First-principles data

Compound & Symmetry & Case & Functional & Remark & Result \\
\hline
t-HfO₂ & - & Ni-for-Hf substitution & r²SCAN & - & unpaired electrons (charge -4) 0.0; local moment on the Ni atom (charge +6, in its PAW sphere) 0.09 μB; local moment on the Ni atom (charge +5, in its PAW sphere) 0.02 μB; local moment on the Ni atom (charge -1, in its PAW sphere) 1.99 μB; local moment on the Ni atom (charge -2, in its PAW sphere) 1.69 μB; local moment on the Ni atom (charge -3, in its PAW sphere) 0.94 μB \\
the gas-phase dissociative ionization e⁻ + CoCp(vtms) → Co(vtms)⁺ (rearranged) + Cp + 2 e⁻ & - & vtms: vinyltrimethylsilane & ωB97M-V//ωB97X-D3(BJ) & not checked against measurements & thermochemical threshold energy at 0 K 9.46 eV \\
the reaction ZrCp2Cl* + Al(CH3)3Cl* → Zr(CH3)Cp2Cl* + Al(CH3)2Cl* on Al-terminated D023-ZrAl3(110) & - & - & harmonic transition-state theory on optB88-vdW//rev-vdW-DF2 & the same calculation in rev-vdW-DF2 missed its lab check on barriers; a lower minimum lies just before the saddle; only an estimate, as no saddle converged & log10 of the forward rate constant in s⁻¹ (200 °C, per site at unit coverages) 0.3; log10 of the forward rate constant in s⁻¹ (300 °C, per site at unit coverages) 2.4; log10 of the forward rate constant in s⁻¹ (400 °C, per site at unit coverages) 3.9 \\
α-quartz SiO2 & P3221 & Al on Si's site next to interstitial Na, in its lowest form at each charge & r²SCAN & not checked against measurements & relaxation volume (charge +1, Fermi level at the valence band top) 23.5 Å³; relaxation volume (charge +1, Fermi level at the conduction band bottom) 38.4 Å³ \\
interface diffusion of O along the Ir(111)‖3C-SiC(111) coincidence interface (Si-terminated 3C-SiC) & - & 4:3 heterointerface supercell, azimuthal angle 30°, misfit strain of 1.9% and 1.9% accommodated in SiC & r²SCAN & this method missed its lab check; an idealized interface & migration barrier of the interstitial O (along [-101]) 1.91 eV; migration barrier of the interstitial O (along [1-21]) 1.91 eV \\
corundum (Al₂O₃) & - & Ga–La complex (Ga_Al–La_Al), charge -1, spin 1/2, about C1 symmetry, nucleus: Ga with 5 O at 1.98 to 2.26 Å, part of the defect and with the most spin & PBEsol on HSE06 geometries & this charge is never the stable one & quadrupole coupling eQVzz/h of ⁶⁹Ga -18.4 MHz; net spin on the atom (in its Voronoi cell) 0.390 electrons \\
orthorhombic Hf₀.₅Zr₀.₅O₂(100) film on an amorphous SiO₂ substrate & - & Zr atom (bonded to 1 F at 2.13 Å and 6 O at 2.13 to 2.34 Å; bonded to the added F; 1.6 Å into the orthorhombic Hf0.5Zr0.5O2 from the interface) at an O vacancy with added F (charge 0; spin moment 1 μB; 0.7 Å into the orthorhombic Hf0.5Zr0.5O2 from the interface) in a stack & HSE06 ΔSCF & atoms' shifts narrowly missed their lab check; one small model of the interface; the alloy is an ordered stand-in; the mean of any spin-split line & core-level Zr 3d binding-energy shift (relative to the mean line inside the orthorhombic Hf0.5Zr0.5O2 without the defect) -1.87 eV \\
HCHO* → CH₂* + O* on ethylbenzene-precovered Ru(0001) (1.3 molecules/nm²) & - & 1.59 nm² cell, PhEt: ethylbenzene & harmonic transition-state theory on rev-vdW-DF2 & this method missed its lab check on clean surfaces' barriers; any barrier to entering the layer is left out & log10 of the reaction probability per collision from the gas (300 °C, if the layer doesn't block it) -0.1 \\
gaseous La(C17H29)2(BH4) (C17H29 has SMILES CC(C)(C)c1cc(C(C)(C)C)[c-](C(C)(C)C)c1) & - & from the crystal with space group C2/c, 2 formula units per primitive cell, hypothetical packing copied from the Dy analogue & rev-vdW-DF2 & - & dipole moment 3.20 D; mean La-C bond length 2.858 Å; mean La-B bond length 2.658 Å \\
β-Si3N4(0001) with 6.0 NH2 and 6.0 NH per nm² & - & etch step (*N)2(*NH)Si(CF3) + HF(g) → (*N)2(*NH)SiF + CHF3(g) (HF replacing CF3), 1.50 nm² cell & r2SCAN+rVV10 & - & Si-F distance at the transition state (a bond that the reaction forms) 3.29 Å; C-H distance at the transition state (a bond that the reaction forms) 1.48 Å; F-H distance at the transition state (a bond that the reaction breaks) 1.08 Å; Si-C distance at the transition state (a bond that the reaction breaks) 3.08 Å; lower bound on the transition state's imaginary frequency 227 cm-1 \\
bare CoSi2(111), ending in a Si-Co-Si trilayer & - & C atom (bonded to H and 2 C; one of 4 alike) of intact adsorbed HfCp(NMe2)3, coverage 0.91 per nm² & r2SCAN ΔSCF on r2SCAN+rVV10 geometries & not checked against measurements; partly dissociated, with a bond stretched by over 18% & initial-state part of the C 1s shift (relative to C bonded to H, 2 C and Hf in gaseous HfCp(NMe2)3, after adding the adsorbate-free surface's work function) 0.56 eV \\
Al₃InP₄ & P4̄3m & Li-for-In substitution, ordered phase of the alloy & DD-RSH-CAM & - & distance from the Li atom to its nearest neighbour, P (charge 0) 2.37 Å; displacement of the Li atom from the lattice site (charge 0) 0.04 Å; distance from the Li atom to its nearest neighbour, P (charge -1) 2.37 Å; displacement of the Li atom from the lattice site (charge -1) 0.05 Å; distance from the Li atom to its nearest neighbour, P (charge -2) 2.40 Å; displacement of the Li atom from the lattice site (charge -2) 0.00 Å \\